compound  symmetry  case  theory  result
ZrSiTe  P4/nmm, no. 129  (100) surface, thickness t = 14.9 Å  PBE  calculated bandgap 0.00 eV
HfZr$_{3}$N$_{4}$  Imm2, no. 44  $\mathrm{V_{Hf}}^{0}$, 32-atom simulation cell  r²SCAN  density of states within about 0.4 eV of the Fermi energy 0.263 states/eV per atom